{"compound": "A-type Y2O3", "space_group": "P-3m1", "system": "(10-11) surface, ending in half a plane of O over Y, from the bulk band edges", "method": "DFT-r2SCAN", "ionization energy [eV]": 6.16}